Calculated properties

DFT-r2SCAN gives Zn<sub>8</sub>Se<sub>4</sub>Te<sub>3</sub>S (R3m) a hole eff. mass (directional harmonic avg.) of 0.270 m_e and a formation energy referenced to the R3m phases of Zn<sub>2</sub>SeTe and Zn<sub>2</sub>SeS of 13.07 meV per atom.
DFT-HSE06 predicts that a slab cut parallel to the (101) plane of BaSr<sub>2</sub>In<sub>3</sub> (about 8 Å thick ({310} on the underlying cubic axes), with Ga for the outermost In) has a computed electronic band gap of 0.0 eV.
rVV10 gives TiNbSe (P4/nmm) an E<sub>f</sub> of -0.7 eV atom⁻¹.
DFT-PBEsol predicts that TiRe3Pd10Cu2 (Pmmm) has an average volume per atom of 14 Å^3/atom.
BEEF-vdW gives a substitutional Pt impurity at the Pd site (site 3 of 3) in HfPd<sub>3</sub>Te<sub>7</sub>Se (P3m1) (1 in 9) a density of states within about 0.4 eV of the Fermi energy of 0.447 states/eV per atom.
optB88-vdW gives In<sub>3</sub>Bi<sub>3</sub>Te<sub>2</sub>Se<sub>4</sub> (P1) (remark: doubtful: the gap is so narrow that the bands may be inverted) a hole eff. mass (directional harmonic avg.) of 0.151 m_e.
PET-OMAD-S (machine-learned potential) gives In<sub>2</sub>AlPSbAs (Pm) a polycrystalline longitudinal sound velocity of 4.273 km s⁻¹, a transverse elastic wave velocity in the polycrystal of 2.279 km s⁻¹ and a Debye temperature Θ<sub>D</sub> from the average sound velocity of 251.6 K.
DFT-HSE06 predicts that a (101) film of CaCoSb2 (about 8 Å thick (on the ordered crystal's own axes)) has a computed electronic band gap of 0.0 eV.
DFT (LDA) gives HfFeRhAl (F-43m) a density of states within about 0.2 eV of the Fermi energy of 0.117 states/eV per atom.
DFT-r2SCAN gives the (100) facet of YRh<sub>2</sub>Ga<sub>2</sub> (P4/nmm) (4.2 Å film) a work function of 4.1 eV.
DFT-PBEsol predicts that Co2Ni3Pt5Cu6 (P1) has an E<sub>f</sub> of 0.0 eV atom⁻¹.
DFT-HSE06 predicts that a substitutional In impurity at the Ga site in Sr<sub>2</sub>RuGa<sub>6</sub> (P-3) (1 in 18) has a density of states within about 0.4 eV of the Fermi energy of 0.337 states/eV per atom.
PBEsol+DMFT predicts that TaMoFe4 (F-43m) has a largest local d moment surviving at long times in the paramagnet of 0.624 μ_B and a largest unscreened (instantaneous) d-shell local moment of 1.896 μ_B.
DFT-HSE06 predicts that a substitutional Ge impurity at the Si site in stannite Cu<sub>2</sub>HgSiTe<sub>4</sub> (I-42m) (1 in 5) has a substitution energy E<sub>sub</sub> of 0.1 eV.
DFT-r2SCAN gives a substitutional Pt impurity at the Cu site in ZrRh<sub>2</sub>Cu (P4/mmm) (1 in 8) an a of 4.007 angstrom, a c of 3.702 angstrom, an average of the 12 shortest interatomic distances from the doping site of 2.787 angstrom and a change in cell volume per atom of 0.697 %.
TASK gives the (100) facet of Hf<sub>2</sub>Nb<sub>2</sub>CN<sub>2</sub> (Imm2) (11.0 Å film) a work function of 2.4 eV.
DFT-HSE06 gives the (11-20) facet of Ti<sub>6</sub>Ta<sub>2</sub>Mo (P-3) (7.8 Å film) a density of states within about 0.2 eV of the Fermi energy of 0.837 states/eV per atom.
PET-OMAD-S (machine-learned potential) gives CsCdAs (P4/nmm) an average volume per atom of 31 Å^3/atom.
DFT-r2SCAN gives the (110) facet of RhBi<sub>4</sub> (P4/nbm) (6.6 Å film) a density of states within about 0.2 eV of the Fermi energy of 0.382 states/eV per atom.
DFT-HSE06 gives a neutral Se vacancy (site 2 of 3) in Pb7S3Se3Te (P1) (28-atom cell) an avg. 1NN radial relaxation around the defect (+ outward, − inward) of -0.104 angstrom and a maximum change in position of a host atom of 0.424 angstrom.
r²SCAN+D3(BJ) predicts that a two-dimensional (2D) nanosheet of HfSSe (C2/m) (5 layers) has a hole eff. mass (directional harmonic avg.) of 0.213 m_e.
HISS+SOC predicts that a slab cut parallel to the (101) plane of Ca<sub>5</sub>Ag<sub>4</sub>Zn (about 7 Å thick ({510} on the underlying cubic axes), with Li for the outermost Ag) has a density of states within about 0.2 eV of the Fermi energy of 0.605 states/eV per atom.
DFT-PBEsol predicts that a neutral Sn vacancy defect (next to 5 Sb and 1 Te) in Sn<sub>4</sub>Sb<sub>3</sub>Te (Cmmm) (32-atom cell, from the pure elements) has a formation energy of 1.2 eV.
DFT-HSE06 gives the (11-20) surface of Ta2BP (P63/mmc) (6.6 Å film) (remark: doubtful: it includes the strain energy of another functional's geometry) an E<sub>surf</sub> of 3.4 J/m².
DFT-HSE06 gives TaV2Ru (F-43m) a computed electronic band gap of 0.0 eV.
DFT (LDA) predicts that a neutral H interstitial defect in In<sub>4</sub>NP<sub>2</sub>As (Pmm2) (32-atom cell, from the pure elements) (remark: doubtful: it includes the strain energy of another functional's geometry) has a formation energy of 0.1 eV.
SevenNet-l3i5 (machine-learned potential) gives BaSr<sub>3</sub>Sb<sub>2</sub>O (I4mm) an average volume per atom of 32 Å^3/atom.
DFT-PBEsol gives the (100) facet of Pr<sub>2</sub>CuO<sub>4</sub> (I4/mmm) (5.9 Å film) a magnetic moment per atom of 0.5 Bohr magnetons per atom.
DFT-PBEsol gives Nb<sub>4</sub>Co<sub>5</sub>NiAl<sub>2</sub> (Amm2) a density of states within about 0.4 eV of the Fermi energy of 1.231 states/eV per atom, a shear modulus (VRH average) of 94.61 GPa, an E<sub>VRH</sub> of 248.4 GPa, a highest Γ-point phonon frequency of the simulation cell of 451.9 1/cm, a Poisson's ratio (Hill) of 0.313 and a polycrystalline longitudinal sound velocity of 6.444 km s⁻¹.
DFT-HSE06 gives a substitutional W impurity at the Sc site (3-fold site) in Sc<sub>3</sub>C<sub>2</sub>Sb (P6<sub>3</sub>/mmc) (1 in 18) (remark: doubtful: the cells may differ in a second way, such as a distortion that only some of them made, so their differences needn't come from the stated change) a density of states within about 0.4 eV of the Fermi energy of 0.227 states/eV per atom.
DFT-PBEsol predicts that a substitutional Sb impurity at the S site in Ba<sub>2</sub>SH<sub>2</sub> (P-3m1) (1 in 6) (remark: doubtful: the moment doesn't fit the electron count, so bands are partly filled on this k-mesh) has a computed largest E<sub>g</sub> near the Fermi energy of 1.050 eV and a computed gap between the highest occupied and lowest unoccupied levels of 0.000 eV.
DFT-r2SCAN predicts that a substitutional Cu impurity at the Si site in B2 RuSi (1 in 16) has an a of 2.912 angstrom, an average of the 8 shortest interatomic distances from the doping site of 2.578 angstrom and a change in cell volume per atom of -0.176 %.